DFT results

## cubic Sc2TcRh intermetallic [Fm-3m]
linear response in PBEsol results
λ: 0.44